First-principles data

When cubic CoAl in Pm-3m, No. 221 (stretched along [111], otherwise unconstrained) is calculated with r²SCAN (remark: run without spin, though a magnetic state lies lower at the highest stress), the d(Co–Al) of the most stretched bond at tensile strain ε = 0% is 2.442 Å, the d(Co–Al) of the most stretched bond at tensile strain ε = 1% is 2.466 Å, the d(Co–Al) of the most stretched bond at tensile strain ε = 2.5% is 2.503 Å, the d(Co–Al) of the most stretched bond at tensile strain ε = 5% is 2.564 Å, the d(Co–Al) of the most stretched bond at tensile strain ε = 7.5% is 2.625 Å and the d(Co–Al) of the most stretched bond at tensile strain ε = 10% is 2.686 Å.